Computed values

According to PBEsol, fluorite-type AuIn2 (+1.5% strain along [111], no Poisson relaxation) has a density of states within about 0.2 eV of the Fermi level of 0.347 states/eV per atom, a mean Fermi velocity of 11.51 10⁵ m/s, an energy relative to the unstrained cell of 1.195 meV/atom and a uniaxial stress, positive in tension of 1.303 GPa. According to r2SCAN, V6RhGa (space group Pm-3) (-1.5% (110) biaxial strain) has a density of 7.527 g/cm³, a mean distance to the nearest neighbour of 2.411 Å, a shortest distance from Ga to its first shell of neighbours of 2.632 Å, a longest distance from Ga to its first shell of neighbours of 2.678 Å and a strain normal to the (110) plane of 1.373 %.